compound	system	functional	remark	E_elec(products) − E_elec(reactants) [eV]	reaction free energy ΔG(T = 200 °C, p_i = 1 bar for each gas) [eV]	reaction free energy ΔG(T = 300 °C, p_i = 1 bar for each gas) [eV]	reaction free energy ΔG(T = 400 °C, p_i = 1 bar for each gas) [eV]
the reaction MoO2(acac)2(g) + CH3CH(CH3)OH(g) → Mo(s) + CH3C(CH3)O(g) + 4 CH3CHO(g) + 2 CO(g)	acac: acetylacetonate	optB88-vdW//rev-vdW-DF2	this method missed its lab check, putting depositions too far uphill	6.28	1.66	0.81	-0.04
reaction Ru(EtCp)2(g) + 28 O3(g) → Ru(s) + 14 CO2(g) + 9 H2(g) + 28 O2(g)	-	RPBE//rev-vdW-DF2	this method missed its lab check, putting depositions too far uphill	-95.27	-110.70	-113.69	-116.64